1. an adlayer of atomic O on Al/Ru-terminated RuAl(110), 1.01 nm² cell: rev-vdW-DF2 (remark: not checked against measurements; the surface itself rearranges; at best metastable in rev-vdW-DF2; lies above a mixture of thinner and denser layers in rev-vdW-DF2; may be far too high, as forms that rebuild the surface were set aside) mean energy of formation per adsorbate from O$_2$(g) at 12.8 per nm² -3.03 eV
2. iridium (100) surface with adsorbed CH, 1.19 nm² surface supercell: r2SCAN+rVV10//rev-vdW-DF2 (remark: the surface itself rearranges; a forced packing, past saturation) mean reaction energy per adsorbate for forming the adlayer from CH$_4$(g) and H$_2$(g), at 14.3 nm⁻² 1.38 eV
3. H-covered Rh(100) surface (atomic H adlayer), 1.16 nm² surface supercell: RPBE//rev-vdW-DF2 mean energy of formation per adsorbate from H$_2$(g) at 0.9 per nm² -0.37 eV, mean energy of formation per adsorbate from H$_2$(g) at 2.6 per nm² -0.37 eV, mean energy of formation per adsorbate from H$_2$(g) at 5.2 per nm² -0.37 eV, mean energy of formation per adsorbate from H$_2$(g) at 7.7 per nm² -0.35 eV, mean energy of formation per adsorbate from H$_2$(g) at 10.3 per nm² -0.34 eV, mean energy of formation per adsorbate from H$_2$(g) at 13.8 per nm² -0.33 eV
4. an adlayer of atomic Ni on Al-terminated Ni2Al3(10-11), 1.21 nm² cell: optB88-vdW//rev-vdW-DF2 (remark: not checked against measurements) average formation energy per adsorbate at a coverage of 20.7 nm⁻², relative to bulk Ni -0.04 eV
5. atomic O adlayer on Al-terminated NiAl(100), 1.0 nm² surface supercell: r2SCAN+rVV10//rev-vdW-DF2 (remark: not checked against measurements; lies above a mixture of thinner and denser layers in rev-vdW-DF2) mean energy of formation per adsorbate from O$_2$(g) at 4.0 per nm² -4.24 eV
6. adlayer of atomic C on Al-terminated D023-ZrAl$_3$(110), 1.47 nm² surface supercell: rev-vdW-DF2 (remark: not checked against measurements; lies above a mixture of thinner and denser layers in rev-vdW-DF2) mean reaction energy per adsorbate for forming the adlayer from CH$_4$(g) and H$_2$(g), at 2.0 nm⁻² 2.00 eV
7. adlayer of hfac on Al/Cu-terminated θ-CuAl2(101), 1.88 nm² cell, hfac: hexafluoroacetylacetonate: RPBE//rev-vdW-DF2 (remark: not checked against measurements; at best metastable in rev-vdW-DF2) adsorbate formation energy, averaged over the adlayer at 3.2/nm², with respect to H$_2$O(g), CH$_4$(g), HF(g) and H$_2$(g) 11.80 eV
8. O atoms adsorbed on the η2-phase CuAl (001) surface, Al/Cu-terminated, in the b < c < a cell setting, 1.23 nm² surface supercell: r2SCAN+rVV10//rev-vdW-DF2 (remark: not checked against measurements; the surface itself rearranges; at best metastable in rev-vdW-DF2; may be far too high, as forms that rebuild the surface were set aside) mean energy of formation per adsorbate from O$_2$(g) at 10.6 per nm² -3.96 eV